formula	symmetry	system	experiment	functional	result
B2 PdMn	No. 221	-	PdMn (CuAuI type, P4/mmm): ordered moment = 4.4 μB (for Mn, 298 K, neutron diffraction)	RPBE	maximum atom-resolved spin moment 3.996 μ_B
Ba4FeNiO8	No. 7	ε_biax = +2.25% in the (001) plane, all other strains zero	-	PBE	maximum atom-resolved spin moment 2.577 μ_B; energy relative to the unstrained structure 6.576 meV/atom; mean biaxial stress (tension positive) 2.756 GPa
Li2CoMn3O8	No. 160	biaxial ε∥ = -1%, (0001) plane	-	PBEsol	maximum atom-resolved spin moment 2.347 μ_B; energy relative to the unstrained structure 2.014 meV/atom; mean biaxial stress (tension positive) -3.302 GPa
CaMnSb2	I4/mmm	at 8 GPa	-	r²SCAN+rVV10	maximum atom-resolved spin moment 3.897 μ_B